DFT results

cubic SnTiSrBaO₆ (space group #216) was studied in MACE-MPA-0 (machine-learned potential) (remark: doubtful: the cell and its end members may not have kept one structure), where its mixing energy relative to Ba₂TiSnO₆ and Sr₂TiSnO₆ in the Fm3̄m structure equals 5.213 meV/atom.